Q: What does r2SCAN meta-GGA give for the (131) surface of CuYSi<sub>2</sub> (space group Cmcm, no. 63)?
A: The surface energy is 1.14 J/m2.